Simulation summary

| crystal | space group | system | theory | remark | result | observed |
|---|---|---|---|---|---|---|
| monoclinic PbO | C2/c | - | r2SCAN+rVV10 | - | ΔEf -1.25 eV/atom | PbO (phase not stated): formation enthalpy -217.32 kJ/mol (298.15 K) |
| orthorhombic Cs2Se | Pnma | - | HSE06+D3 | - | magnetic moment 0.00 μB/atom | - |
| tetradymite-type Bi2TeSe2 | - | - | r2SCAN with spin-orbit coupling | - | r²SCAN bandgap Eg with SOC 0.08 eV; non-trivial energy gap calculated with r2SCAN 0.00 eV | - |
| tetragonal AgLuSe2 | P-421m | - | HSE | - | calculated minimum direct energy gap 1.89 eV | - |
| rhombohedral Pd2AgTe3Se3 | R3 | - | LDA | - | average volume per atom 21.3 Å³ per atom | - |
| rhombohedral Al7Cu2Ca3 | R-3m | - | r²SCAN | - | ΔEf -0.36 eV/atom | - |
| orthorhombic CuCsS2 | Cmcm | - | r2SCANh | - | magnetic moment 0.00 μB/atom | - |
| CdCl2 | Pnnm | - | r2SCAN+rVV10 | - | calculated band gap 3.39 eV | CdCl2 (phase not stated): band gap 6.7 eV (35 K, approximate, onset of interband transition above exciton peak, reflectance) |
| Ta2WB6 | P6/mmm | - | rev-vdW-DF2 | - | calculated density 12.46 g/cc; energy relative to competing phases 90 meV atom⁻¹; electronic DOS g(EF) 0.40 per eV per atom | - |
| alpha-UO3 | P-3m1 | - | r2SCAN+D4 | - | magnetic moment 0.00 μB/atom | - |
| rhombohedral BiLuBa2O6 | R-3 | - | HSE | - | average volume per atom 15.4 Å³ per atom | - |
| Ag7CuI5Br3 | R3m | - | r2SCAN+rVV10 | - | ΔEf -0.28 eV/atom | - |
| orthorhombic InRb2BrCl2 | Immm | - | r²SCAN | - | ΔEf -1.71 eV/atom | - |
| Hg3ZrS2Cl6 | P21/c | - | HSE06+D3 | - | calculated band gap 3.95 eV | - |
| trigonal V2Be2MgO8 | P-3 | - | HSE | - | calculated minimum direct energy gap 5.03 eV | - |
| rhombohedral PaLaO4 | R-3m | - | r2SCAN+rVV10 | - | average volume per atom 14.1 Å³ per atom | - |
| rhombohedral Mo2WTe6 | R3m | - | HSE06+D3 | - | calculated minimum direct energy gap 1.50 eV; calculated density 9.17 g/cc; energy relative to competing phases 4 meV atom⁻¹ | - |
| tetragonal Al2GaRu2 | I4mm | - | r²SCAN | - | electrical resistivity of a square nanowire 8 nm wide at 300 K (r2SCAN) 18.2 uOhm cm | - |
| tetragonal MnCuAs | P4/nmm | - | GGA-PBE | - | calculated density 7.40 g/cc; energy relative to competing phases 114 meV atom⁻¹; crystal binding energy relative to isolated atoms 3.52 eV/atom; electronic DOS g(EF) 0.26 per eV per atom | - |
| cubic Zr8P7 | Fm-3m | - | r2SCAN, for the best-conducting or the mean polarisation | above a zero of ε1 at 2.43 eV that is too damped to count | energy of the first plasmon for the polarisation of highest conductivity or averaged over polarisations 18.75 eV | - |
| tetragonal W5SiB2 | I4/mcm | wavelength: 633, thickness: 10 | GGA-PBEsol | - | minimum plasma frequency over polarization directions 5.09 eV; intermediate-to-maximum principal plasma frequency ratio 0.97; 633 nm reflectivity 67 %; quasi-static Q_LSPR (−ε1/ε2) at 633 nm 0.57; color coordinate L* 82; a* value 3 | - |
| tetragonal In4RbBr5 | P4 | - | r2SCAN+rVV10 | - | calculated band gap 2.02 eV | - |
| half-Heusler MgLiP | F-43m | - | r²SCAN | - | average volume per atom 17.9 Å³ per atom | - |
| orthorhombic TaLaON2 | Pmc21 | - | r²SCAN | without LO-TO splitting | maximum zone-center phonon frequency (no LO-TO splitting) 925 cm-1 | - |
| tetragonal TlLiI2 | I4/mcm | - | HSE | - | calculated band gap 2.05 eV | - |
| rhombohedral Al2CuNiSi2 | R3m | - | r²SCAN | - | ΔEf -0.34 eV/atom | - |
| hexagonal SnZr2 | P63/mmc | - | r²SCAN | - | calculated band gap 0.00 eV | - |
| cubic BeNa24Te7F12 | P-43m | - | r²SCAN | - | calculated density 3.39 g/cc; energy relative to competing phases 7 meV atom⁻¹; crystal binding energy relative to isolated atoms 3.40 eV/atom | - |
| NbNBr2 | Imm2 | - | r2SCAN+D4 | - | calculated density 4.51 g/cc; energy relative to competing phases 284 meV atom⁻¹ | - |
| hexagonal NbHS2 | P63/mmc | temperature: 300, bands: hse06, carriers: holes, doping: 19 | strained cells' levels (r2SCAN, without spin-orbit coupling) | - | deformation potential constant for holes 1.4 eV | - |
| Pd2SBr2 | I41/amd | - | r2SCAN+rVV10 | - | magnetic moment 0.00 μB/atom | - |
| NbSe2Br2 | C2/m | - | r2SCAN+rVV10, averaged at 300 K | - | average hole effective mass 2.00 m₀ | - |